DFT results

[LDA] BeBaSi [P63/mmc], compare: mixture: V_LDA = 22.63 A^3/atom, LDA formation energy = -0.195 eV/atom
[LDA] Ru3ThSi2 [P6/mmm], compare: mixture: V_LDA = 15.79 A^3/atom, LDA formation energy = -0.743 eV/atom
[LDA] ThBa2C6 [C2/c], compare: mixture: V_LDA = 18.66 A^3/atom, LDA formation energy = 0.033 eV/atom
[LDA] InBaCsTe3 [Cmcm], compare: mixture: V_LDA = 40.57 A^3/atom, LDA formation energy = -1.040 eV/atom